First-principles data

amorphous SiO2 surface with an OH density of 4.1 nm⁻², reaction O-H* + Ru(dmbd)(CO)3 → O-Ru(CO)3(dmbd·H)* (Ru(dmbd)(CO)3 = tricarbonyl(2,3-dimethylbutadiene)ruthenium) at a full inhibitor layer of butylphosphonic acid (bound by BuPO3H2 + OH* → PC4H10O3* + H2O; 3.4 per nm²), less one molecule per cell,, surface cell area 1.45 nm²
functional: r2SCAN+rVV10
remark: not checked against measurements; one patch of a glass that a learned potential made; the slab has a lower form
reaction energy (from the separated reactants to the adsorbed products): 0.22 eV

the reaction Ru(acac)2* → Ru(CH3C(O)CC(CH3)O)(acac)* + H* on Ru/Si-terminated CsCl-type RuSi(110), acac: acetylacetonate
functional: optB88-vdW//rev-vdW-DF2
remark: this method puts whole depositions too far uphill
reaction energy (each species adsorbed separately): 0.23 eV